- monoclinic Bi1 Sb1 Te3 (C2/m, monoclinic), sheet, 1 ML: PBE+D3(BJ) average nearest-neighbor distance ⟨dNN⟩ 3.025 Å, distance between the outermost atomic planes 7.508 Å, unit cell dimension a 4.290 Å, b 7.449 Å
- CoNiB2 (Amm2), (010) surface, 7.3 Å film: PBE average nearest-neighbor distance ⟨dNN⟩ 1.923 Å, vertical distance between the film's topmost and bottommost nuclei 5.792 Å, separation of the closest pair of atoms 1.734 Å
- Ag2Ni3Sn2 (Cm), (010) surface, 8.0 Å film: LDA density of states N(E) averaged over approximately EF ± 0.2 eV 0.660 states/eV per atom
- tetragonal Cd1 F4 Sr1 (P4/mmm, tetragonal): LDA (VWN) CBM effective mass 0.48 m_0
- orthorhombic Li1 Nb2 O5 (Pmmn, orthorhombic), (0 1 0) facet, 18.2 Å thick: MACE-MPA-0 (machine-learned potential) surface energy σ 0.6 J m⁻²
- rhombohedral In2 P1 Sb1 (R3m, rhombohedral), Ge_In center (next to 3 P and 1 Sb), 1 out of 14: PBE substitutional energy 1.1 eV
- Si3C (R3m), (11-20) surface, 6.6 Å film: WC density of states N(E) averaged over approximately EF ± 0.2 eV 0.329 states/eV per atom
- trigonal Al1 In1 N2 (P3m1, trigonal), Zn_In center (site 2 of 3), dopant: Zn, 11.1%: HSE06 (remark: doubtful) cell spin magnetic moment 0.111 μB, maximum local spin moment 0.021 μB
- trigonal C6 Si5 Ta1 (P3m1, trigonal): PBEsol unit cell dimension a 3.118 Å, lattice parameter c 15.63 Å
- monoclinic Cd4 Mg1 O6 Zn1 (Cm, monoclinic): PBEsol mass density 6.015 g cm⁻³, average nearest-neighbor distance ⟨dNN⟩ 2.044 Å, unit cell dimension a 6.076 Å, b 10.53 Å, lattice parameter c 5.481 Å, β (conventional cell) 90.07 deg
- rhombohedral As5 Ga4 In1 (R3m, rhombohedral): LDA (remark: doubtful: it includes the strain energy of another functional's geometry) enthalpy of formation -0.3 eV atom⁻¹
- monoclinic Pt1 S2 Se2 Sn1 (P2/m, monoclinic), sheet, 2-layer: PBE0@PBE ionization potential (IP) 6.5 eV
- InAl3AsSb3 (R3m), Hg substituting for In, 1 in 4: r²SCAN+rVV10 (remark: doubtful: it includes the strain energy of another functional's geometry) substitutional energy 0.8 eV
- chalcopyrite CuInS2, (1 1 0) facet, 5.8 Å thick: r2SCAN average nearest-neighbor distance ⟨dNN⟩ 2.286 Å, vertical distance between the film's topmost and bottommost nuclei 4.254 Å, separation of the closest pair of atoms 2.207 Å
- orthorhombic NiGe, (0 0 1) facet, 8.8 Å thick: PBE surface energy σ 1.4 J m⁻²
- In2Sn (C2/m), (010) surface, 6.7 Å film: PBE (remark: doubtful: it includes the strain energy of another functional's geometry) surface energy σ 0.3 J m⁻²
- monoclinic Br1 Cl8 Cs3 Mg3 (Cm, monoclinic): SevenNet-0 (machine-learned potential) polycrystalline shear wave velocity 1.669 km s⁻¹, θD from the mean sound velocity 180.0 K
- monoclinic Ge1 N4 Sn2 (P2_1/m, monoclinic): RPBE theoretical min. direct gap 0.653 eV
- cubic Al1 Co3 (Pm-3m, cubic), (1 1 1) facet, 8.1 Å thick: EAM (force field) surface energy σ 1.6 J m⁻²
- monoclinic Bi1 Sb3 Se2 Te4 (Cm, monoclinic), neutral Vac_Te center (site 3 of 4), 30-atom simulation cell, with respect to the elemental phases: PBE+D3(BJ) formation energy 1.7 eV
- tetragonal Al2 Ir1 Rh1 Ru2 Ti2 (I4mm, tetragonal), Co_Ir center, 1 out of 4: r2SCAN (remark: doubtful) density of states N(E) averaged over approximately EF ± 0.4 eV 0.251 states/eV per atom
- triclinic Au1 Ge2 Pt1 Sn6 (P1, triclinic): PET-OMat-S (machine-learned potential) average volume per atom 24 Å3/atom
- Mo3WS8 (Imm2), neutral S vacancy (site 2 of 4), 24-atom cell, from the pure elements: rVV10 formation energy 3.1 eV
- NaNbSe2 (P63/mmc), Ba substituting for Na, under +1.2% of biaxial strain in the (0001) plane, 25% Ba: PBE (remark: doubtful) cell spin magnetic moment 0.059 μB, maximum local spin moment 0.009 μB
- monoclinic As2 Mo1 P2 W1 (Cm, monoclinic): PET-MAD-S 1.6 (machine-learned potential) G_Hill 104.9 GPa, Young's modulus (Voigt–Reuss–Hill average) 255.8 GPa, polycrystalline Poisson's ratio ν (Hill average) 0.219
- rhombohedral In1 O4 Sc1 Zn1 (R3m, rhombohedral), Li_Zn center, dopant: Li, 25%: PBEsol unit cell dimension a 3.394 Å, lattice parameter c 26.26 Å, avg. dopant–NN distance (4 neighbors) 2.077 Å, relative change in volume per atom -0.261 %
- tetragonal Hf2 Rh1 V1 (P4/mmm, tetragonal), (1 1 0) facet, 6.8 Å thick: PBEsol surface energy σ 2.3 J m⁻²
- HfZrTi2N2 (Cmmm), (100) surface, 10.4 Å film: optB88-vdW (remark: doubtful: it includes the strain energy of another functional's geometry) surface energy σ 2.2 J m⁻²
- hexagonal diamond Si (P63/mmc): PBEsol compression modulus 94 GPa [observed: Si (Fd-3m): bulk modulus 99.2 GPa]
- alpha-cristobalite SiO2 (P4_12_12, tetragonal), neutral Vac_Si center, O-rich limit, 24-atom supercell: PBEsol formation energy 7.4 eV
- Li1 Pd1, (11-20) film, thickness ~10 Å, Cd replacing the outermost Li atoms: PBEsol work function φ 4.3 eV
- orthorhombic Al2 In1 P3 (Cmc2_1, orthorhombic): PBE enthalpy of formation -0.5 eV atom⁻¹